First-principles data

According to r2SCAN, orthorhombic Mn₃Zn₂Ge₅ in Cmmm has a cell volume per atom of 17 Å3/atom.

According to r2SCAN, La2HfO5 in P21/c has a ΔEf of -3.8 eV atom⁻¹.

At the r2SCAN+U level, orthorhombic DyCrWO₆ in Pna2₁ shows a ΔEf of -2.9 eV atom⁻¹.

At the r2SCAN level, rhombohedral MgZn₂GaN₃ in R3m shows a compression modulus of 150 GPa.

At the r2SCAN level, orthorhombic Na₃Mn₂P₃ in Pmma shows a net magnetic moment μ of 0.0 μ_B/atom.

According to LAK, tetragonal LiCaP in P4/nmm has a ΔEf of -1.1 eV atom⁻¹.

At the r2SCAN+U level, triclinic Ni₂WO₅ in P-1 shows a ΔEf of -1.7 eV atom⁻¹.

At the r2SCAN level, the (100) surface of Bi2ZnO6 in P42/mnm shows a surface energy of 0.9 J/m^2.

According to r2SCAN+rVV10, tetragonal CoAl₂Se₄ in P-42₁m has a cell volume per atom of 23 Å3/atom.

According to r2SCAN+U, monoclinic Zn₂Ti₂O₅ in P2₁/m has a mass density of 5.25 g/cm^3 and an E_hull (compound itself excluded from the hull) of 161 meV per atom.

According to r2SCAN, orthorhombic ZrNH in Pnma has a cell volume per atom of 9 Å3/atom.

At the r2SCAN level, orthorhombic MgGaNOF₆ in Ima2 shows a ΔEf of -2.5 eV atom⁻¹.

At the r2SCAN level, rhombohedral La₃LuO₆ in R-3 shows a mass density of 6.64 g/cm^3, an E_hull (compound itself excluded from the hull) of 9 meV per atom and a cohesive energy of the solid of 7.04 eV atom⁻¹.

According to r2SCAN, monoclinic La₂NbO₅ in Cm has a ΔEf of -3.4 eV atom⁻¹.

At the r2SCAN level, trigonal PdVSe₄ in P-3m1 (remark: the magnetic order is undecided) shows a maximum magnetic moment on an individual atom of 1.47 Bohr magnetons, a magnetisation μ0M of 0.11 T, a magnitude of the spin polarization at the Fermi level of 53 % and an E(lowest non-FM order) − E(FM) of 0.0 meV per magnetic atom.

At the r2SCAN+rVV10 level, triclinic CuIn₃Te₅ in P1 shows a mass density of 5.84 g/cm^3, an E_hull (compound itself excluded from the hull) of 5 meV per atom and a cohesive energy of the solid of 3.11 eV atom⁻¹. Experiment gives CuIn3Te5 (sphalerite, F-43m) a density of 5.94 g/cm³ (directly measured, not X-ray).

According to r2SCAN+rVV10, tetragonal PbWS₄ in I4₁/a has a mass density of 5.72 g/cm^3, an E_hull (compound itself excluded from the hull) of 188 meV per atom and a cohesive energy of the solid of 4.46 eV atom⁻¹.

At the r2SCAN level, hexagonal ScMoN₂ in P6₃mc shows a mass density of 6.53 g/cm^3, an E_hull (compound itself excluded from the hull) of 57 meV per atom and a cohesive energy of the solid of 6.12 eV atom⁻¹.

At the r2SCAN+rVV10 level, triclinic CuSe₄S₂Br₂ in P-1 shows a mass density of 4.42 g/cm^3, an E_hull (compound itself excluded from the hull) of 33 meV per atom and a cohesive energy of the solid of 2.77 eV atom⁻¹.

According to r2SCAN, tetragonal Sr₂La₃Cr₂Ti₂N₁₀ in I4/mmm has a mass density of 5.86 g/cm^3, an E_hull (compound itself excluded from the hull) of 74 meV per atom, a cohesive energy of the solid of 5.55 eV atom⁻¹ and an electronic density of states at the Fermi level N(EF) of 0.23 per eV per atom.

At the r2SCAN level, triclinic SrRu₂SiBi₂ in P1 shows a ΔEf of -0.5 eV atom⁻¹.

According to r2SCAN, monoclinic GaAl₄N₅ in P2₁ has a mass density of 3.88 g/cm^3, an E_hull (compound itself excluded from the hull) of 2 meV per atom and a cohesive energy of the solid of 5.55 eV atom⁻¹.

At the r2SCAN level, orthorhombic NiGe₂ in Cmce (no spin) shows a mass density of 7.62 g/cm^3, a cohesive energy of the solid of 4.22 eV atom⁻¹ and an electronic density of states at the Fermi level N(EF) of 0.367 per eV per atom.

At the r2SCAN+rVV10 level, TiNb4Se8 in P63/mmc shows a mass density of 6.51 g/cm^3, an E_hull (compound itself excluded from the hull) of -18 meV per atom, a cohesive energy of the solid of 5.25 eV atom⁻¹ and an electronic density of states at the Fermi level N(EF) of 0.38 per eV per atom.

According to r2SCAN, ReMnGe2 in P21 (remark: the magnetic order is undecided) has a maximum magnetic moment on an individual atom of 3.43 Bohr magnetons, a magnetisation μ0M of 0.00 T, a magnitude of the spin polarization at the Fermi level of 0.00 % and an E(lowest non-FM order) − E(FM) of -5 meV per magnetic atom.

At the r2SCAN level, a tetragonal Fe₃RhAl₄(001) slab in P4/mmm shows a surface energy of 2.4 J/m^2.

According to r2SCAN+rVV10, triclinic FeSnSe₃ in P-1 has a cell volume per atom of 24 Å3/atom.

At the r2SCAN level, YFeSiO5 in C2/c shows an energy gain of the most stable altermagnetic configuration over the lowest non-altermagnetic one of -3.3 meV per magnetic atom.

At the a test of r2SCAN+U's magnetic order (no splitting calculated) level, MnSnO4 in P21/c shows an average altermagnetic splitting ⟨ΔE⟩ from HSE06 of 0.000 eV.

At the r2SCAN+rVV10 level, trigonal Bi₃TeI₃F₄ in P3m1 shows a ΔEf of -1.4 eV atom⁻¹.

At the LDA level, Ti2NiB3 in Cmcm (compare: mixture) shows a band gap calculated within the local density approximation of 0.00 eV.

According to r2SCAN+U, tetragonal Cu₉Nb₁₀F₆₀ in I4/m (remark: the magnetic order is undecided) has a maximum magnetic moment on an individual atom of 0.82 Bohr magnetons, a magnetisation μ0M of 0.01 T and an E(lowest non-FM order) − E(FM) of 0.0 meV per magnetic atom.